Calculated properties

Within mBJ, H3 O6 Rb1 Se2 (P2_12_12_1, No. 19) (geometry optimized with r2SCAN) is found to have a calculated band gap Eg of 5.46 eV. Measurements on it find an optical gap of 4.84 eV (single crystal, 293 K, optical absorption edge).